Simulation summary

Q: What does r2SCAN+rVV10 give for ordered In0.5Al0.5S (#14)?
A: The density is 3.38 g/cm³, the energy above competing phases is 109 meV/atom and the cohesive energy is 4.04 eV/atom.

Task: estimate the r2SCAN result for V3CrB4 (#38).
Answer: volume 8.8 Å³/atom

Task: estimate the RPBE harmonic vibrations result for Pd3Pt/Rh(111) at −1.7% strain, 50 °C.
Answer: M-CO stretch of atop CO 479 cm⁻¹

Task: estimate the r2SCAN result for delafossite AgScO2 (#166).
Answer: magnetic moment 0.00 μB/atom